Simulation summary

SnGeIn4Te8 (space group P2/m) by LDA (remark: doubtful: it includes the strain energy of another functional's geometry) => ΔH_mix relative to GeIn2Te4 (R-3m) and SnIn2Te4 (R-3m) -0.206 meV/atom